beta-Ga2O3, substitutional C on the O site adjacent to substitutional Ti on the Ga site / DFT-HSE06 / transition level above valence band (+3/+1) 1.99 eV / transition level below conduction band (+3/+1) 2.20 eV / transition level above valence band (+1/-1) 3.23 eV / transition level below conduction band (+1/-1) 0.95 eV
tetragonal YOF, Y self-interstitial / DFT-HSE06 / transition level above valence band (+3/+2) 3.77 eV / transition level below conduction band (+3/+2) 2.87 eV / transition level above valence band (+2/+1) 4.31 eV / transition level below conduction band (+2/+1) 2.33 eV / transition level above valence band (+1/0) 5.51 eV / transition level below conduction band (+1/0) 1.13 eV
Sr2(CN2)Cl2 (C2/m), N-on-Cl antisite defect / DD-RSH-CAM / transition level above valence band (-1/-2) 4.98 eV / transition level below conduction band (-1/-2) 2.15 eV
Cs2RbInP2 (Ibam), interstitial H / r2SCAN+rVV10 with HSE06 band edges / transition level above valence band (+1/-1) 1.13 eV / transition level below conduction band (+1/-1) 0.43 eV
Ag3SbSe2S2 (C2), N on Se's site / r2SCAN+rVV10 with HSE06 band edges / transition level above valence band (0/-1) 0.57 eV / transition level below conduction band (0/-1) 0.51 eV
zircon-type ZrSiO4, substitutional N on the O site adjacent to substitutional P on the Si site / PBE0 (remark: N_O–P_Si(+6) may not be converged; N_O–P_Si(+5) may not be converged; the host may rearrange around N_O–P_Si(+5)) / transition level above valence band (+6/+5) 0.80 eV
WOBr4 (I4), substitutional Se on the Br site / DFT-HSE06 / transition level above valence band (+3/+1) 0.56 eV / transition level below conduction band (+3/+1) 1.24 eV / transition level above valence band (+1/-1) 1.34 eV / transition level below conduction band (+1/-1) 0.47 eV
ZnGa3ON3 (P1), substitutional Si on the Ga site, site 1a: 0.16 0.83 0.75 / DD-RSH-CAM (remark: further charges may be stable) / transition level above valence band (+1/0) 3.18 eV / transition level below conduction band (+1/0) 0.03 eV
C22H14 (P2_1), substitutional N on the C site, site 2a: 0.4 0.46 0.58 / r2SCAN+rVV10 with HSE06 band edges / transition level above valence band (+1/0) 1.19 eV / transition level below conduction band (+1/0) 1.77 eV
Sc2Te3 (Fddd), substitutional Mg on the Sc site, at (x, y, z) = (0.12, 0.12, 0.37), Wyckoff 16g / DD-RSH-CAM / transition level above valence band (0/-1) 0.00 eV / transition level below conduction band (0/-1) 0.68 eV
CaMg3GeN4 (Cm), substitutional Co on the Mg site, site 2a: 0.34 0 0.54 / r2SCAN with HSE06 band edges (remark: further charges may be stable) / transition level above valence band (+1/0) 1.20 eV / transition level below conduction band (+1/0) 1.12 eV
hexagonal La2O3 (P-3m1), Hf on La's site next to interstitial O / DFT-r2SCAN / transition level above valence band (+2/+1) -0.04 eV / transition level above valence band (+1/-1) 1.09 eV
kyawthuite (BiSbO4) (C2/c), Sb on Bi's site / DFT-HSE06 / transition level above valence band (+1/0) 0.72 eV / transition level below conduction band (+1/0) 3.57 eV
Ti2RhIrAs2 (Pm), Ti vacancy, site 1a: 0 0 0 / DFT-HSE06 (remark: further charges may be stable) / transition level above valence band (-1/-2) 0.71 eV / transition level below conduction band (-1/-2) 1.02 eV / transition level above valence band (-2/-4) 0.76 eV / transition level below conduction band (-2/-4) 0.96 eV
stannite Cu2CdGeTe4, substitutional N on the Te site / DFT-HSE06 / transition level above valence band (0/-1) 0.04 eV / transition level below conduction band (0/-1) 0.65 eV
ZnGa2GeN4 (I-42m), Ge vacancy / r2SCAN with HSE06 band edges (remark: further charges may be stable) / transition level above valence band (+1/0) 1.70 eV / transition level below conduction band (+1/0) 1.29 eV / transition level above valence band (0/-1) 2.03 eV / transition level below conduction band (0/-1) 0.96 eV / transition level above valence band (-1/-2) 2.49 eV / transition level below conduction band (-1/-2) 0.50 eV